Simulation summary

| Formula | Space group | Case | Theory | Remark | WF [eV] |
|---|---|---|---|---|---|
| LaRuPdSi2 | I-4m2, #119 | (100) slab, t_film = 10.3 Å | vdW-DF2 | - | 3.84 |
| MgHf2C | R-3m, #166 | (11-20) slab, t_film = 6.5 Å | DFT (r2SCAN) | - | 3.31 |
| Ni4ZnAl | C2/m, #12 | (100) slab, t_film = 7.6 Å | DFT (LDA) | - | 4.86 |
| Hf2ZrTaSe8 | Pm, #6 | 2D sheet, 1-layer | HSE06+D3(BJ) | doubtful | 5.08 |
| Sc4RhInGa2 | R-3m, #166 | (11-20) slab, t_film = 11.8 Å | DFT (r2SCAN) | - | 3.89 |
| Ti4GaC2S | P-6m2, #187 | (11-20) slab, t_film = 7.8 Å | DFT (LDA) | - | 3.46 |
| IrPTe | P21/c | (001) surface, 6.0 Å film | vdW-DF-C09 | - | 4.67 |
| VPt4Pd2 | C2/m, #12 | (100) slab, t_film = 8.6 Å | r2SCAN+SOC | - | 4.87 |
| NbPd8 | I4/mmm | (100) surface, 4.1 Å film | r2SCAN+D3(BJ)-ATM | - | 4.63 |
| MoRuGe4 | P2_1/m, #11 | (100) slab, t_film = 6.3 Å | DFT-PBEsol | - | 4.61 |
| Ca3PdZn8 | C2/m, #12 | (100) slab, t_film = 8.7 Å | DFT-PBEsol | - | 3.51 |
| Au6AgIn2 | - | (100) film, about 9 Å thick | hybrid DFT (HSE06) | - | 4.39 |
| Pd3InSn | C2/m, #12 | (100) slab, t_film = 19.4 Å | r2SCAN+rVV10 | - | 4.32 |
| Mg2Ag2In | - | film with its surfaces parallel to the (100) planes, thickness ≈ 8 Å, indices referred to the ordered cell, Hg substituted for the outermost Ag | DFT-PBEsol | - | 4.01 |
| BaIr2As2 | I4/mmm, #139 | (100) slab, t_film = 8.1 Å | DFT (r2SCAN) | - | 3.56 |
| ScZr2Zn6 | P6/mmm, #191 | (10-10) slab, t_film = 6.4 Å | hybrid DFT (HSE06) | - | 4.32 |
| Au5Ag4Ge | P4/mmm, #123 | (101) slab, t_film = 5.7 Å | r2SCAN+SOC | - | 4.75 |
| Y3CuAl5 | P-62m | (10-10) surface, 12.0 Å film | hybrid DFT (HSE06) | - | 3.40 |
| Mg3Y3Au2Ga | P-62m, #189 | (10-10) slab, t_film = 19.7 Å | DFT-PBEsol | - | 3.38 |
| BaSrRhO3 | C2/m | (100) surface, 13.0 Å film | hybrid DFT (HSE06) | doubtful | 2.55 |
| Ag8As | I4/mmm | (100) surface, 13.0 Å film | r2SCAN+SOC | - | 4.10 |
| Zr4InC2S | P-6m2, #187 | (11-20) slab, t_film = 6.7 Å | hybrid DFT (HSE06) | - | 3.10 |
| LaNiO3 | C2/c, #15 | (010) slab, t_film = 10.9 Å | DFT (r2SCAN) | doubtful | 5.70 |
| LiLaGe2 | Pnma, #62 | (001) slab, t_film = 21.5 Å | DFT-PBEsol | - | 3.49 |